HSE06 ΔSCF on r²SCAN+rVV10 geometries run on SiO2(101) (α-cristobalite, OSiMe3: 2.4 nm⁻², OH: 2.4 nm⁻²), O atom (in O4Ru; bonded to Ru, and to Si of the surface) of reacted RuO4 (turned into CH3O4Ru (with CH3 from the slab, on Si)), areal coverage of 0.61 per square nanometer (remark: its lab check passed, but had no case like this; one of several forms of this termination; other products may be lower) finished: binding energy E_b of the oxygen 1s level with respect to the vacuum level of the surface without adsorbates (calibrated to one measured line) = 536.45 eV, oxygen 1s core-electron binding energy shift (ΔCEBE) from the same level in the substrate = -0.78 eV
r²SCAN ΔSCF on r²SCAN+rVV10 geometries run on hydroxylated wurtzite ZnO(0001) (5.6 bridging OH/nm²), surface O atom (bonded to 2 H and Zn; donating an H bond to O, donating an H bond to S; 0.6 Å above the adsorbate-free surface's top heavy atom) beside reacted H2S (split into SH (on Zn) and H (on O)), areal coverage of 0.92 per square nanometer (remark: its lab check passed, but had no case like this; the slab has an unscreened polarization field; the slab's own field lowers the top's lines by roughly 0.2 eV against the substrate's; other products may be lower) finished: binding energy E_b of the oxygen 1s level with respect to the vacuum level of the surface without adsorbates (calibrated to one measured line) = 535.97 eV, oxygen 1s core-electron binding energy shift (ΔCEBE) from the same level in the substrate = 2.70 eV, O 1s initial-state shift vs. the substrate line = 1.05 eV
RPBE ΔSCF on r²SCAN+rVV10 geometries run on adsorbate-free Rh(111), O atom (bonded to C and Si) of intact adsorbed Si(OEt)4, areal coverage of 1.01 per square nanometer (remark: its lab check passed, but had no case like this; the hole is probably overscreened in this small cell; a charge-transfer final state, so the main line may lie higher) finished: O 1s binding energy (referenced to the Fermi level, calibrated to one measured line) = 533.39 eV
r²SCAN ΔSCF on r²SCAN+rVV10 geometries run on amorphous InGaZnO4 with 6.9 OH per nm², O atom (bonded to H and C, and to Ga of the surface; donating an H bond to O) of intact adsorbed iPrOH, coverage 0.86 per nm² (remark: its lab check passed, but had no case like this; one small patch, and a learned potential made the glass; the surface is metastable, as it has a lower form) finished: binding energy E_b of the oxygen 1s level with respect to the vacuum level of the surface without adsorbates (calibrated to one measured line) = 537.85 eV, oxygen 1s core-electron binding energy shift (ΔCEBE) from the same level in the substrate = 3.30 eV, O 1s initial-state shift vs. the substrate line = 1.76 eV, core-hole screening contribution to the O 1s BE shift relative to the substrate signal = 1.54 eV
PBEsol ΔSCF on r²SCAN+rVV10 geometries run on bare, unpassivated (001) surface of the C54 polymorph of TiSi2, O atom (bonded to C, and to Si and Ti of the surface) of intact adsorbed EtCOOH, areal coverage of 0.64 per square nanometer (remark: its lab check passed, but had no case like this; the thin slab distorts; the surface is metastable, as it has a lower form; a bond of the surface opens) finished: O 1s binding energy (referenced to the Fermi level, calibrated to one measured line) = 532.19 eV
r²SCAN ΔSCF on r²SCAN+rVV10 geometries run on (111) surface of iridium with 25% of its fcc hollows occupied by oxygen in a 2×2 superstructure, O atom (bonded to 2 O) of intact adsorbed O3, areal coverage of 0.98 per square nanometer (remark: at best metastable, as a reacted form is lower) finished: O 1s binding energy (referenced to the Fermi level, calibrated to one measured line) = 532.61 eV
r²SCAN ΔSCF on HSE06 geometries run on GeO2-covered Ge(111), mean line of the regular O atoms inside the amorphous GeO2 in a stack (remark: one small model of the interface) finished: O 1s core-electron binding energy (CEBE) from the Ge VBM, anchored to one measured line = 531.59 eV
r²SCAN ΔSCF on r²SCAN+rVV10 geometries run on adsorbate-free Mo(110), O atom (in CO; bonded to C, and to Mo of the surface) of reacted CO2 (split into O (on Mo) and CO (on Mo)), areal coverage of 0.89 per square nanometer (remark: other products may be lower) finished: O 1s binding energy (referenced to the Fermi level, calibrated to one measured line) = 531.01 eV
RPBE ΔSCF on r²SCAN+rVV10 geometries run on adsorbate-free Cu(111), O atom (bonded to O, and to 2 Cu of the surface; one of 2 alike) of intact adsorbed O3, areal coverage of 1.14 per square nanometer (remark: at best metastable, as a reacted form is lower) finished: O 1s binding energy (referenced to the Fermi level, calibrated to one measured line) = 530.76 eV
PBEsol ΔSCF on r²SCAN+rVV10 geometries run on H/Ru(0001) (1 ML, fcc hollow), O atom (in CHOS; bonded to C) of reacted COS (turned into CHOS (with H from the slab, on Ru)), areal coverage of 0.99 per square nanometer (remark: its lab check passed, but had no case like this; other products may be lower; a charge-transfer final state, so the main line may lie higher) finished: O 1s binding energy (referenced to the Fermi level, calibrated to one measured line) = 531.33 eV
PBEsol ΔSCF on r²SCAN+rVV10 geometries run on amorphous Al2O3 surface with OH at an areal density of 7.2 nm⁻², O atom (bonded to C, and to Al of the surface) of intact adsorbed CoCp(CO)2, areal coverage of 0.90 per square nanometer (remark: its lab check passed, but had no case like this; one small patch, and a learned potential made the glass; the surface is metastable, as it has a lower form) finished: binding energy E_b of the oxygen 1s level with respect to the vacuum level of the surface without adsorbates (calibrated to one measured line) = 539.19 eV, oxygen 1s core-electron binding energy shift (ΔCEBE) from the same level in the substrate = 3.15 eV
r²SCAN ΔSCF on r²SCAN+rVV10 geometries run on pristine (-111) facet of m-HfO2, surface O atom (bonded to 3 Hf, and to Mo of the adsorbate; 1.0 Å below the adsorbate-free surface's top heavy atom) beside intact adsorbed MoO2Cl2, areal coverage of 0.76 per square nanometer (remark: its lab check passed, but had no case like this) finished: binding energy E_b of the oxygen 1s level with respect to the vacuum level of the surface without adsorbates (calibrated to one measured line) = 535.02 eV, oxygen 1s core-electron binding energy shift (ΔCEBE) from the same level in the substrate = -0.47 eV, O 1s initial-state shift vs. the substrate line = -0.48 eV, core-hole screening contribution to the O 1s BE shift relative to the substrate signal = 0.01 eV
r²SCAN ΔSCF run on TiN(001)/m-HfO2(010)/TiN(001) stack with 3.7 extra O atoms per nm², O atom (bonded to 3 Hf at 2.07 to 2.27 Å; 2.3 Å from the defect's centre; 4.7 Å into the monoclinic HfO2(010) from the electrode's outer plane) at an O vacancy (4.3 Å into the monoclinic HfO2(010) from the electrode's outer plane) in a stack (remark: atoms' shifts narrowly missed their lab check; one small model of the interface; includes a wider rearrangement of the stack; the oxide's binding energies are probably too high) finished: O 1s binding energy relative to the Fermi level, calibrated to one measured line = 530.91 eV
PBEsol ΔSCF on r²SCAN+rVV10 geometries run on gaseous hexacarbonylmolybdenum (Mo(CO)6), O atom (bonded to C; one of 6 alike), in the isolated-molecule limit (remark: its lab check passed, but lacked some of these elements) finished: O 1s binding energy (referenced to the vacuum level, calibrated to one measured line) = 539.79 eV, O 1s BE shift from O with 2 bonded H neighbors in H2O vapor = -0.11 eV
RPBE ΔSCF on r²SCAN+rVV10 geometries run on bare cubic TaN(100), distorted, O atom (bonded to 2 Ta of the surface; one of 2 alike) of reacted O3 (split into 3 × O (on Ta)), coverage 0.65 per nm² (remark: its lab check passed, but had no case like this; the thin slab distorts; the surface is metastable, as it has a lower form; the slab is probably too thin, so it may be 0.4 eV off; other products may be lower) finished: O 1s binding energy (referenced to the Fermi level, calibrated to one measured line) = 530.13 eV
PBEsol ΔSCF on r²SCAN+rVV10 geometries run on clean rutile TiO2(110), O atom (in ClMoO2; bonded to Mo) of the adsorbed product of the step MoO2Cl2 → MoO2Cl* + Cl*, areal coverage of 0.87 per square nanometer (remark: its lab check passed, but had no case like this; the product may have lower forms) finished: binding energy E_b of the oxygen 1s level with respect to the vacuum level of the surface without adsorbates (calibrated to one measured line) = 536.69 eV, oxygen 1s core-electron binding energy shift (ΔCEBE) from the same level in the substrate = 0.58 eV
HSE06 ΔSCF on r²SCAN+rVV10 geometries run on clean GaN(10-10) surface, O atom (in C5H7O2; bonded to C, and to Ga of the surface; one of 2 alike) of reacted acetylacetone (enol) (split into C5H7O2 (on Ga) and H (on N)), areal coverage of 1.01 per square nanometer (remark: its lab check passed, but had no case like this; other products may be lower) finished: binding energy E_b of the oxygen 1s level with respect to the vacuum level of the surface without adsorbates (calibrated to one measured line) = 536.61 eV